Simulation summary

Formula  Space group  Case  Theory  Remark  Result
(La0.104Lu0.896)2O3  No. 206  randomly substituted solid solution  HSE  -  calculated Eg (with SOC) 5.03 eV; calculated Eg bowing factor 1.12 eV; optical bowing coefficient including spin–orbit interaction 1.05 eV
calcium dialuminate  No. 15  aluminum vacancy (VAl), 8f site, fractional coordinates 0.12, 0.44, 0.74  HSE  -  (-1/-2) level relative to the valence band maximum 2.06 eV; (-1/-2) level's depth below the conduction band minimum 3.77 eV; (-2/-3) level relative to the valence band maximum 3.10 eV; (-2/-3) level's depth below the conduction band minimum 2.73 eV
C26H28CdN4O8 (1 0 -1)  No. 2  H (out of HO) termination above H (out of CH3), C, CH, C (out of CH), H (out of CH), C, CH2 (out of CH3), O, H, CH, O (out of HO) and CH4N  r²SCAN+rVV10  -  calculated energy gap at the surface 2.93 eV
Gd2BiO2  No. 139  neutral oxygen vacancy (VO), under oxygen-rich conditions  r²SCAN  -  formation energy 6.2 eV
monoclinic ZrO2  P21/c  Ge on Zr's site next to Ta on Zr's site  HSE  some electrons of Ge_Zr–Ta_Zr(-2) may be the host's own; shallow levels aren't counted  most negative stable charge state -2 e
Sr3MgPtO6  No. 167  oxygen vacancy (VO), at the allowed chemical potentials that minimize its formation energy  r²SCAN with HSE06 band edges  further charges may be stable  formation energy (charge +2, Fermi level at VBM) -0.12 eV; formation energy (charge +1, Fermi level at VBM) 0.29 eV; formation energy (charge 0, Fermi level at VBM) 1.72 eV
ordered Hf0.5Zr0.5O2  No. 7  aluminum–yttrium complex (AlHf–YHf), modeled as an ordered alloy  HSE  -  M_tot (q = -2) 0 μB
lead tetraborate  No. 31  hydrogen interstitial (H_i), at the allowed chemical potentials that minimize its formation energy  r²SCAN with HSE06 band edges  -  formation energy (charge +1, Fermi level at VBM) -1.51 eV; formation energy (charge -1, Fermi level at VBM) 6.74 eV